Calculated properties

r²SCAN shifted to the HSE06 gap gives CaY2F8 (Cm) a direct absorption edge (α = 1 μm⁻¹) of 9.48 eV, a calculated offset of the absorption onset above the band gap of 0.12 eV, a direct absorption edge (α = 10 μm⁻¹) of 10.45 eV, an optical absorption coefficient for vertical transitions at a wavelength of 589 nm of 0.00 per μm and a η_max of an ideal 0.5 μm thick solar cell (direct transitions only) of 0.0 %. r²SCAN shifted to the HSE06 gap gives ZnS (P3m1) a direct absorption edge (α = 1 μm⁻¹) of 3.41 eV, a calculated offset of the absorption onset above the band gap of 0.03 eV, a direct absorption edge (α = 10 μm⁻¹) of 4.58 eV, an optical absorption coefficient for vertical transitions at a wavelength of 589 nm of 0.00 per μm and a η_max of an ideal 0.5 μm thick solar cell (direct transitions only) of 1.6 %. r²SCAN+rVV10 shifted to the HSE06 gap predicts that NpBrCl2 (Cc) has a direct absorption edge (α = 1 μm⁻¹) of 3.38 eV, a calculated offset of the absorption onset above the band gap of 0.25 eV, a direct absorption edge (α = 10 μm⁻¹) of 4.28 eV, an optical absorption coefficient for vertical transitions at a wavelength of 589 nm of 0.00 per μm and a η_max of an ideal 0.5 μm thick solar cell (direct transitions only) of 1.8 %. r²SCAN+rVV10 shifted to the HSE06 gap gives HgCdBr3 (C2/m) a direct absorption edge (α = 1 μm⁻¹) of 3.57 eV, a calculated offset of the absorption onset above the band gap of 0.05 eV, a direct absorption edge (α = 10 μm⁻¹) of 3.83 eV, an optical absorption coefficient for vertical transitions at a wavelength of 589 nm of 0.00 per μm and a η_max of an ideal 0.5 μm thick solar cell (direct transitions only) of 1.0 %. r²SCAN shifted to the HSE06 gap gives CaIn2O4 (Pnma) a direct absorption edge (α = 1 μm⁻¹) of 3.89 eV, a calculated offset of the absorption onset above the band gap of 0.36 eV, a direct absorption edge (α = 10 μm⁻¹) of 4.64 eV, an optical absorption coefficient for vertical transitions at a wavelength of 589 nm of 0.00 per μm and a η_max of an ideal 0.5 μm thick solar cell (direct transitions only) of 0.2 %. r²SCAN+rVV10 shifted to the HSE06 gap gives C6H13InO3 (P1) a direct absorption edge (α = 1 μm⁻¹) of 5.30 eV, a calculated offset of the absorption onset above the band gap of 0.06 eV, a direct absorption edge (α = 10 μm⁻¹) of 6.05 eV, an optical absorption coefficient for vertical transitions at a wavelength of 589 nm of 0.00 per μm and a η_max of an ideal 0.5 μm thick solar cell (direct transitions only) of 0.0 %. r²SCAN shifted to the HSE06 gap + spin-orbit coupling predicts that PbZrCl6 (C2/m) has a direct absorption edge (α = 1 μm⁻¹) of 3.83 eV, a calculated offset of the absorption onset above the band gap of 0.00 eV, a direct absorption edge (α = 10 μm⁻¹) of 3.99 eV, an optical absorption coefficient for vertical transitions at a wavelength of 589 nm of 0.00 per μm and a η_max of an ideal 0.5 μm thick solar cell (direct transitions only) of 0.2 %. r²SCAN+U+rVV10 shifted to the HSE06 gap gives CsTl2MnBr5 (I4/mcm) a direct absorption edge (α = 1 μm⁻¹) of 4.15 eV, a calculated offset of the absorption onset above the band gap of 0.17 eV, a direct absorption edge (α = 10 μm⁻¹) of 4.48 eV, an optical absorption coefficient for vertical transitions at a wavelength of 589 nm of 0.00 per μm and a η_max of an ideal 0.5 μm thick solar cell (direct transitions only) of 0.0 %. r²SCAN+rVV10 shifted to the HSE06 gap gives C8H7ClN2 (C2/c) a direct absorption edge (α = 1 μm⁻¹) of 4.31 eV, a calculated offset of the absorption onset above the band gap of 0.01 eV, a direct absorption edge (α = 10 μm⁻¹) of 4.61 eV, an optical absorption coefficient for vertical transitions at a wavelength of 589 nm of 0.00 per μm and a η_max of an ideal 0.5 μm thick solar cell (direct transitions only) of 0.0 %. r²SCAN shifted to the HSE06 gap predicts that K2Li(SCN)3 (Pna21) has a direct absorption edge (α = 1 μm⁻¹) of 5.73 eV, a calculated offset of the absorption onset above the band gap of 0.05 eV, a direct absorption edge (α = 10 μm⁻¹) of 5.83 eV, an optical absorption coefficient for vertical transitions at a wavelength of 589 nm of 0.00 per μm and a η_max of an ideal 0.5 μm thick solar cell (direct transitions only) of 0.0 %. r²SCAN+rVV10 shifted to the HSE06 gap predicts that K2NaCaBr5 (Cmc21) has a direct absorption edge (α = 1 μm⁻¹) of 5.51 eV, a calculated offset of the absorption onset above the band gap of 0.07 eV, a direct absorption edge (α = 10 μm⁻¹) of 6.31 eV, an optical absorption coefficient for vertical transitions at a wavelength of 589 nm of 0.00 per μm and a η_max of an ideal 0.5 μm thick solar cell (direct transitions only) of 0.0 %. r²SCAN+rVV10 shifted to the HSE06 gap predicts that B4H10 (P21/c) has a direct absorption edge (α = 1 μm⁻¹) of 7.52 eV, a calculated offset of the absorption onset above the band gap of 0.26 eV, a direct absorption edge (α = 10 μm⁻¹) of 7.65 eV, an optical absorption coefficient for vertical transitions at a wavelength of 589 nm of 0.00 per μm and a η_max of an ideal 0.5 μm thick solar cell (direct transitions only) of 0.0 %. r²SCAN shifted to the HSE06 gap predicts that LaGeSbO6 (P312) has a direct absorption edge (α = 1 μm⁻¹) of 5.86 eV, a calculated offset of the absorption onset above the band gap of 0.34 eV, a direct absorption edge (α = 10 μm⁻¹) of 6.34 eV, an optical absorption coefficient for vertical transitions at a wavelength of 589 nm of 0.00 per μm and a η_max of an ideal 0.5 μm thick solar cell (direct transitions only) of 0.0 %. r²SCAN shifted to the HSE06 gap predicts that NaGdO2 (I41/amd) has a direct absorption edge (α = 1 μm⁻¹) of 5.52 eV, a calculated offset of the absorption onset above the band gap of 0.11 eV, a direct absorption edge (α = 10 μm⁻¹) of 6.02 eV, an optical absorption coefficient for vertical transitions at a wavelength of 589 nm of 0.00 per μm and a η_max of an ideal 0.5 μm thick solar cell (direct transitions only) of 0.0 %. r²SCAN+U shifted to the HSE06 gap predicts that FeSnF4 (P-1) has a direct absorption edge (α = 1 μm⁻¹) of 3.51 eV, a calculated offset of the absorption onset above the band gap of 0.49 eV, a direct absorption edge (α = 10 μm⁻¹) of 4.83 eV, an optical absorption coefficient for vertical transitions at a wavelength of 589 nm of 0.00 per μm and a η_max of an ideal 0.5 μm thick solar cell (direct transitions only) of 1.1 %. r²SCAN shifted to the HSE06 gap predicts that Gd11Y5O24 (C2) has a direct absorption edge (α = 1 μm⁻¹) of 5.36 eV, a calculated offset of the absorption onset above the band gap of 0.07 eV, a direct absorption edge (α = 10 μm⁻¹) of 6.11 eV, an optical absorption coefficient for vertical transitions at a wavelength of 589 nm of 0.00 per μm and a η_max of an ideal 0.5 μm thick solar cell (direct transitions only) of 0.0 %.